Simulation summary

Task: estimate the optB88-vdW result for a 2D sheet of ReMoS2Se2 [Cm] (thickness 1 layer) (remark: doubtful).
Answer: WF 4.84 eV

Measurements on Si (Fd-3m) find a band gap of 1.1 eV (diamond structure, 0 K).
Q: What does GGA-PBE give for diamond cubic Si [Fd-3m]?
A: The theoretical band gap E_g is 0.61 eV.

Task: estimate the revTPSS result for a neutral Te antisite on the Se site (next to 3 Bi and 3 Sb) in a sheet of Bi2Sb2Se3Te3 (pure-element reservoirs, 20-atom supercell) (remark: doubtful: it includes the strain energy of another functional's geometry).
Answer: formation energy 0.34 eV

Measurements on unstrained FeTe (P4/nmm) find an ordered moment of 2.3 μB (for Fe, approximate).
Task: estimate the HSE result for ferrous telluride (FeTe) [Cmme] (-2.4% biaxial strain in the (001) plane).
Answer: maximum site-projected spin moment 3.009 Bohr magnetons